{"formula": "hexagonal LaPt₂B", "sg": "P6₂22", "xc": "DFT-r2SCAN", "absorption cross section per particle volume (C_abs/V) for a small sphere immersed in water, 400 to 700 nm [μm²/μm³]": 15, "absorption cross section per particle volume (C_abs/V) for a small sphere immersed in water, 700 to 1350 nm [μm²/μm³]": 4.9}
{"formula": "tetragonal LaI₂ (lanthanum diiodide)", "sg": "I4/mmm", "xc": "r2SCAN+rVV10", "absorption cross section per particle volume (C_abs/V) for a small sphere immersed in water, 400 to 700 nm [μm²/μm³]": 7.6, "absorption cross section per particle volume (C_abs/V) for a small sphere immersed in water, 700 to 1350 nm [μm²/μm³]": 12}
{"formula": "tetragonal Ca₄ZnAl", "sg": "P4/mmm", "xc": "DFT-r2SCAN", "absorption cross section per particle volume (C_abs/V) for a small sphere immersed in water, 400 to 700 nm [μm²/μm³]": 46, "absorption cross section per particle volume (C_abs/V) for a small sphere immersed in water, 700 to 1350 nm [μm²/μm³]": 5.5}
{"formula": "trigonal CaLaPt₂Si₂", "sg": "P-3m1", "xc": "DFT-r2SCAN", "absorption cross section per particle volume (C_abs/V) for a small sphere immersed in water, 400 to 700 nm [μm²/μm³]": 26, "absorption cross section per particle volume (C_abs/V) for a small sphere immersed in water, 700 to 1350 nm [μm²/μm³]": 7.0}